Computed values

[PBEsol] Hg2Mg2SeTe3 [P3m1]: E_form = -0.48 eV/atom
[PBEsol] HfPdAu6 [C2/m], C2/m order with 83% unlike pairs: E_form = -0.27 eV/atom
[r2SCAN+rVV10] Co2CrS4 [I-42m] (remark: doubtful): E_form = -0.55 eV/atom
[SOGGA11] rhombohedral CuIn4MnSe8 [R3m] (remark: doubtful: it includes the strain energy of another functional's geometry): E_form = -0.42 eV/atom
[HSE06] AuAg4 [Immm]: E_form = -0.03 eV/atom
[r2SCAN-L] tetragonal FeCo2Ni [P4/mmm] (remark: doubtful: it includes the strain energy of another functional's geometry): E_form = -0.03 eV/atom
[r²SCAN] Hf2TiVO8 [Pmm2]: E_form = -3.41 eV/atom
[PET-OMat-S (machine-learned potential)] orthorhombic CoIrNiAl [Pmmm]: E_form = -0.35 eV/atom
[MACE-MPA-0 (machine-learned potential)] RuCu3Al4 [P4/mmm]: E_form = -0.35 eV/atom
[LDA] monoclinic RuO4 (ruthenium tetroxide) [C2/c]: E_form = -0.99 eV/atom [measured: formation enthalpy -240 kJ/mol, or -0.497 eV/atom (monoclinic, 298 K)]
[HSE06] orthorhombic MnRuZn4 [Immm] (remark: not the ground state): E_form = -0.15 eV/atom
[MS-PBEl] LaCoIrAsP [C222]: E_form = -0.83 eV/atom
[HSE06] Cu2ZnGeS4 [Ama2]: E_form = -0.57 eV/atom
[BLYP] trigonal Cs2MoF6 [P-3m1]: E_form = -2.97 eV/atom
[SevenNet-0+D3(BJ) (machine-learned potential)] monoclinic GaAlO3 [P2/m]: E_form = -2.39 eV/atom
[MACE-MPA-0 (machine-learned potential)] hexagonal YNi2Mg3 [P6/mmm]: E_form = -0.12 eV/atom
[AM05] monoclinic TaNb2W3Al2 [C2] (remark: doubtful: it includes the strain energy of another functional's geometry): E_form = -0.11 eV/atom
[r²SCAN] tetragonal MgIr2Sn2 [P4/nmm]: E_form = -0.14 eV/atom
[PBEsol] rhombohedral Ti7Cr6 [R-3m]: E_form = 0.00 eV/atom
[HSE06] monoclinic Li3VO4 (lithium orthovanadate) [P2/c]: E_form = -2.38 eV/atom
[HSE06] tetragonal Fe2AgGa3 [P4/mmm] (remark: doubtful: it relaxed to a cell whose proportions differ from the given one's by over 8%): E_form = 0.06 eV/atom
[optB88-vdW] monoclinic InGaAlS3 [Cm] (remark: doubtful: it includes the strain energy of another functional's geometry): E_form = -0.85 eV/atom
[HSE06] hexagonal ScPd6Pb2 [P-62m]: E_form = -0.64 eV/atom
[revTPSS] orthorhombic Fe3Ni [Immm]: E_form = 0.02 eV/atom
[rSCAN] monoclinic SrPbCu4O6 [C2/m] (remark: doubtful: it includes the strain energy of another functional's geometry): E_form = -1.19 eV/atom
[optB88-vdW] V2CrCo9 [P4/mmm] (remark: doubtful: it includes the strain energy of another functional's geometry): E_form = -0.13 eV/atom
[MACE-MPA-0 (machine-learned potential)] Sr2Ni3Ag4 [Fmmm]: E_form = -0.08 eV/atom
[PET-OMat-S (machine-learned potential)] rhombohedral V5Al2C3 [R-3m]: E_form = -0.55 eV/atom
[HSE06] HfSiC2 [Pmc21] (remark: doubtful: it includes the strain energy of another functional's geometry): E_form = -0.22 eV/atom
[PBEsol] orthorhombic Sc4GeSe3 [Cmmm]: E_form = -1.53 eV/atom
[r²SCAN] rhombohedral Ni3AgCu2Au2 [R3m]: E_form = 0.14 eV/atom
[r²SCAN] tetragonal V2Cu5Ni [P-4m2]: E_form = 0.12 eV/atom